Within r²SCAN, the (10-1) surface of Bi2Pd(SeO3)4 in P21/c (ending in half a plane of Se2O4 over O, Bi, O, SeO, PdO2, SeO, O, Bi, O, Se2O4 and O) is found to have an E<sub>surf</sub> of 0.43 J/m².
The (110) surface of Sb6O7(SO4)2 in Ccc2 (ending in half a plane of O over S (out of OS), O, O (out of OS), O, Sb, half a plane of O and Sb) was studied in r²SCAN, where its E<sub>surf</sub> equals 0.28 J/m².
The (110) surface of rock-salt BaTe in Fm-3m (ending in BaTe over BaTe) was studied in r2SCAN+rVV10, where its E<sub>surf</sub> equals 0.67 J/m².
The (110) surface of BaPb in Cmcm (Ba termination above Pb) was studied in r²SCAN, where its E<sub>surf</sub> equals 0.63 J/m².
Within r²SCAN, the (001) surface of BaCu<sub>2</sub>S<sub>2</sub> in Pnma (CuS termination above Cu) is found to have an E<sub>surf</sub> of 0.71 J/m².
Within r2SCAN+U, the (100) surface of FeAlO(PO<sub>4</sub>) in P2<sub>1</sub>/c (Fe termination above O) is found to have an E<sub>surf</sub> of 0.81 J/m².
The (10-1) surface of CaAlSiN<sub>3</sub> (CASN) in P2<sub>1</sub> (N termination above Si) was studied in r²SCAN, where its E<sub>surf</sub> equals 1.60 J/m².
The (100) surface of CsSnSe3 in P-1 (ending in Se over CsSnSe) was studied in r2SCAN+rVV10, where its E<sub>surf</sub> equals 0.27 J/m².
The (10-11) surface of Er in P63/mmc (ending in Er over Er) was studied in r²SCAN, where its E<sub>surf</sub> equals 1.10 J/m².
Within r²SCAN, the (001) surface of Ti5Si3 in I4/mcm (ending in half a plane of Si over 2 Ti) is found to have an E<sub>surf</sub> of 2.13 J/m².
Within r²SCAN, the (103) surface of Hf<sub>2</sub>Pd in I4/mmm (Hf<sub>2</sub>Pd termination above Hf<sub>2</sub>Pd) is found to have an E<sub>surf</sub> of 1.76 J/m².
The (10-14) surface of YZnSn in P6<sub>3</sub>/mmc (Zn termination above Sn) was studied in r²SCAN, where its E<sub>surf</sub> equals 1.04 J/m².